Simulation summary

| formula | space group | system | method | remark | Ω_rel at q = 0 [Å3] | dE_f/dε for biaxial strain in the (001) plane, tension positive, q = 0 [meV/%] | dE_f/dε (uniaxial stress ∥ [100], tensile ε > 0, q = 0) [meV/%] |
|---|---|---|---|---|---|---|---|
| wurtzite GaN | P6_3mc, No. 186 | pair made of a hydrogen interstitial defect and beryllium incorporated on the gallium sublattice (H(i)–Be(Ga)), lowest formation energy configuration for each q | r²SCAN | not checked against measurements | -1.7 | 133 | 45 |